DFT results

WC gives Al2BiLaO6 (space group Imm2) (remark: doubtful: the result may owe much to the strain of another method's geometry) a theoretical Eg^dir of 3.441 eV.